We ran r2SCAN meta-GGA on a (11-20)-oriented surface of TaWC2 (P-6m2) (thickness t = 4.4 Å) and found that its mean distance to the nearest neighbour is 2.087 Å, its distance between the film's outermost nuclei is 2.817 Å and its shortest distance between two atoms is 2.030 Å. We ran GGA-PBEsol on a (100) film of Fe2RhAu (about 8 Å thick ({110} on the underlying tetragonal axes), with Ni for the outermost Au) and found that its mean distance to the nearest neighbour is 2.493 Å, its height between the outermost atoms is 5.622 Å and its distance from a replaced site to the nearest atom of the rest of the film is 2.444 Å. When a (0001) thin film of Sc4Ir2Si (film thickness ~15 Å, plane indexed on the ordered lattice, Ti replacing the outermost Sc atoms) is calculated with GGA-PBEsol, the mean distance to the nearest neighbour is 2.659 Å, the height between the outermost atoms is 12.35 Å and the distance from a replaced site to the nearest atom of the rest of the film is 2.561 Å. When the (10-10) surface of CaAgBi (P63mc) (12.5 Å film) is calculated with r2SCAN meta-GGA, the mean distance to the nearest neighbour is 2.943 Å, the distance between the film's outermost nuclei is 11.36 Å and the shortest distance between two atoms is 2.808 Å. We ran r2SCAN meta-GGA on a (010)-oriented surface of La8Ag2Al (C2/m) (thickness t = 7.7 Å) and found that its mean distance to the nearest neighbour is 3.095 Å, its distance between the film's outermost nuclei is 5.570 Å and its shortest distance between two atoms is 2.839 Å. When a (110)-oriented surface of HfTiMnRh (P4mm) (thickness t = 8.7 Å) is calculated with r2SCAN meta-GGA (remark: doubtful), the mean distance to the nearest neighbour is 2.607 Å, the distance between the film's outermost nuclei is 6.978 Å and the shortest distance between two atoms is 2.530 Å. We ran r2SCAN meta-GGA on the (001) surface of LaIrO4 (P21/c) (3.7 Å film) and found that its mean distance to the nearest neighbour is 1.931 Å, its distance between the film's outermost nuclei is 3.228 Å and its shortest distance between two atoms is 1.812 Å. We ran r2SCAN meta-GGA on a (001)-oriented surface of TiVSn (I4/mmm) (thickness t = 21.4 Å) and found that its mean distance to the nearest neighbour is 2.729 Å, its distance between the film's outermost nuclei is 18.63 Å and its shortest distance between two atoms is 2.720 Å. When the (11-20) surface of Hg2Zn2SeTe3 (P3m1) (4.4 Å film) is calculated with r2SCAN meta-GGA, the mean distance to the nearest neighbour is 2.574 Å, the distance between the film's outermost nuclei is 3.026 Å and the shortest distance between two atoms is 2.565 Å. When the (100) surface of ZrTi4 (I4/m) (13.1 Å film) is calculated with r2SCAN meta-GGA, the mean distance to the nearest neighbour is 2.818 Å, the distance between the film's outermost nuclei is 12.23 Å and the shortest distance between two atoms is 2.691 Å. When the (110) surface of Cs2Rh2NiS4 (Fmmm) (10.1 Å film) is calculated with GGA-PBEsol, the mean distance to the nearest neighbour is 2.459 Å, the distance between the film's outermost nuclei is 8.251 Å and the shortest distance between two atoms is 2.166 Å. We ran r2SCAN meta-GGA on the (100) surface of PtNi3Al4 (I4/mmm) (6.2 Å film) and found that its mean distance to the nearest neighbour is 2.462 Å, its distance between the film's outermost nuclei is 4.309 Å and its shortest distance between two atoms is 2.364 Å.